Q: What does r2SCAN ΔSCF on r2SCAN+rVV10 geometries give for a surface Hf atom (bonded to 6 O, and to Cl of the adsorbate; 3.3 Å below the adsorbate-free surface's top heavy atom; one of 2 alike) beside intact adsorbed ZrCl4 on amorphous HfO$_{2}$ surface at a coverage of 6.7 OH per nm² (coverage 0.84 × 10¹⁴ cm⁻²) (remark: its lab check passed, but had no case like this; one small patch, and a learned potential made the glass; its calibration, in a metal, may not carry over; a bond of the surface opens; less sure for a transition metal in a compound)?
A: The Hf 4f7/2 core ionization energy (relative to the vacuum level of the surface with no adsorbate, calibrated using one experimental peak) is 20.70 eV.